Calculated properties

compound & symmetry & theory & remark & r2SCAN activation energy for H$_{2}$S dissociation from the gas phase [eV] \\
\hline
La$_{3}$Pt$_{4}$Al$_{4}$(011) slab & Immm, orthorhombic & the study of a molecule's splitting in DFT (r2SCAN, on a path from the gas that only a learned potential relaxed) & on (011) & 0.00 \\